Computed values

- HfO₂(-111) (monoclinic, hydroxylated, 2.3 terminal OH nm⁻² + 2.3 bridging OH nm⁻²), surface Hf atom (bonded to 6 O, and to N of the adsorbate; 1.8 Å below the adsorbate-free surface's top heavy atom) beside intact adsorbed SiH3(NMe2), surface coverage 0.76 nm⁻²: r2SCAN ΔSCF on r2SCAN+rVV10 geometries (remark: its lab check passed, but had no case like this; its calibration, in a metal, may not carry over; less sure for a transition metal in a compound) Hf 4f7/2 binding energy (referenced to the vacuum level of the adsorbate-free surface, calibrated to one measured line) 21.43 eV